Calculated properties

When NaCl-type cesium hydride is calculated with r2SCAN, the change of the mean refractive index with pressure is 46.19 10⁻³ per GPa, the largest stress-optic coefficient is 19.92 per TPa, the largest acousto-optic figure of merit for longitudinal sound is 32.26 10⁻¹⁵ s³/kg and the largest Brillouin figure n⁷p²/ρv is 279.7 10⁻⁹ m² s/kg.
When antiperovskite potassium auride oxide is calculated with r2SCAN+rVV10, the change of the mean refractive index with pressure is 17.22 10⁻³ per GPa, the largest stress-optic coefficient is 64.97 per TPa, the largest acousto-optic figure of merit for longitudinal sound is 53.63 10⁻¹⁵ s³/kg and the largest Brillouin figure n⁷p²/ρv is 26.0 10⁻⁹ m² s/kg.
When Cs2LiAlP2 in Ibam is calculated with r2SCAN+rVV10, the change of the mean refractive index with pressure is 26.47 10⁻³ per GPa, the largest stress-optic coefficient is 20.65 per TPa, the largest acousto-optic figure of merit for longitudinal sound is 50.7 10⁻¹⁵ s³/kg and the largest Brillouin figure n⁷p²/ρv is 701.8 10⁻⁹ m² s/kg.
We ran r2SCAN+rVV10 on TlAgTeO3 in Iba2, orthorhombic and found that its change of the mean refractive index with pressure is 51.33 10⁻³ per GPa, its largest stress-optic coefficient is 38.8 per TPa, its largest acousto-optic figure of merit for longitudinal sound is 184.41 10⁻¹⁵ s³/kg and its largest Brillouin figure n⁷p²/ρv is 1803.7 10⁻⁹ m² s/kg.
We ran r2SCAN on HgZnCr2O8 in C2/m, monoclinic and found that its change of the mean refractive index with pressure is 13.16 10⁻³ per GPa, its largest stress-optic coefficient is 92.09 per TPa, its largest acousto-optic figure of merit for longitudinal sound is 59.16 10⁻¹⁵ s³/kg and its largest Brillouin figure n⁷p²/ρv is 1412.4 10⁻⁹ m² s/kg.
We ran r2SCAN on cubic perovskite rubidium calcium hydride and found that its change of the mean refractive index with pressure is 10.49 10⁻³ per GPa, its largest stress-optic coefficient is 3.06 per TPa and its largest acousto-optic figure of merit for longitudinal sound is 1.60 10⁻¹⁵ s³/kg.
When Au3ScCl6 in P-31c is calculated with r2SCAN+rVV10, the change of the mean refractive index with pressure is 64.07 10⁻³ per GPa, the largest stress-optic coefficient is 47.5 per TPa, the largest acousto-optic figure of merit for longitudinal sound is 240.9 10⁻¹⁵ s³/kg and the largest Brillouin figure n⁷p²/ρv is 1265.7 10⁻⁹ m² s/kg.
When Cs2MgH4 in C2/m, monoclinic is calculated with r2SCAN+rVV10, the change of the mean refractive index with pressure is 42.28 10⁻³ per GPa, the largest stress-optic coefficient is 17.3 per TPa, the largest acousto-optic figure of merit for longitudinal sound is 44.83 10⁻¹⁵ s³/kg and the largest Brillouin figure n⁷p²/ρv is 385.9 10⁻⁹ m² s/kg.
We ran r2SCAN+rVV10 on RbGeH3 in Cm and found that its change of the mean refractive index with pressure is 71.88 10⁻³ per GPa, its largest acousto-optic figure of merit for longitudinal sound is 180.49 10⁻¹⁵ s³/kg and its largest Brillouin figure n⁷p²/ρv is 833.2 10⁻⁹ m² s/kg.
When Ba2AsCl in R-3m, rhombohedral is calculated with r2SCAN+rVV10, the change of the mean refractive index with pressure is 41.41 10⁻³ per GPa, the largest stress-optic coefficient is 35.1 per TPa, the largest acousto-optic figure of merit for longitudinal sound is 143.58 10⁻¹⁵ s³/kg and the largest Brillouin figure n⁷p²/ρv is 1503 10⁻⁹ m² s/kg.
We ran r2SCAN+rVV10 on CsBrCl2 in Pnma and found that its change of the mean refractive index with pressure is 55.43 10⁻³ per GPa, its largest stress-optic coefficient is 134.5 per TPa, its largest acousto-optic figure of merit for longitudinal sound is 146.21 10⁻¹⁵ s³/kg and its largest Brillouin figure n⁷p²/ρv is 1635.7 10⁻⁹ m² s/kg.
We ran r2SCAN+rVV10 on Cs2PdSe2 in Immm and found that its change of the mean refractive index with pressure is 20.36 10⁻³ per GPa, its largest acousto-optic figure of merit for longitudinal sound is 72.69 10⁻¹⁵ s³/kg and its largest Brillouin figure n⁷p²/ρv is 939 10⁻⁹ m² s/kg.